[HSE06+D3(BJ)] AsSe4SF (space group P1) (remark: doubtful: the cell and its end members may not have kept one structure): ΔE_mix vs. P1 AsS₅F and P1 AsSe₅F = 17.13 meV per atom